First-principles data

G0W0@r2SCAN predicts that Sr6HfO8 (Fm-3m) (gap: G0W0, wavelength: 193, thickness: 500) has a theoretical G0W0 band gap used for the scissor correction of the spectrum of 5.79 eV.
G0W0@r2SCAN gives tetragonal MgZn₃Se₄ (I-42m) a theoretical G0W0 band gap used for the scissor correction of the spectrum of 3.20 eV and a theoretical Eg^G₀W₀ of 3.20 eV.